First-principles data

We ran HSE06-D3(BJ)//r²SCAN+rVV10 with a CCSD(T) cluster correction on the reaction Ga(CH3)3(g) → Ga(CH3)2* + CH3* (dissociative adsorption) at two bonded surface atoms (bare Si and bare Si) on Si(110) surface with its remaining dangling bonds terminated by H (1.25 nm² cell) (remark: r2SCAN+rVV10 missed its lab check on barriers; the saddle may be that of another motion) and found that its energy barrier measured from the adsorbed state is 0.03 eV, its TS energy vs. separated reactants is -0.67 eV, its ΔE‡_rev (referenced to an intermediate) is 2.25 eV and its E_a,overall (largest energy increase from any state to a later one) is 0.03 eV.
We ran r²SCAN+rVV10 on the reaction O-H* + O-AlCl2* → (O)2AlCl* + HCl (later ligand exchange; following O-H* + AlCl3 → O-AlCl2* + HCl; the grafted Al is bonded to one O and one OH of the surface) on hydroxylated (101) surface of α-cristobalite SiO2, 4.9 OH nm⁻², all single silanols (1.63 nm² cell) (remark: this method missed its lab check on barriers; a lower path may exist) and found that its barrier height is 1.29 eV, its activation energy of the reverse reaction starting from the adsorbed products is 0.03 eV and its maximum uphill energy along the full pathway through desorption, from any state to any later one is 1.48 eV.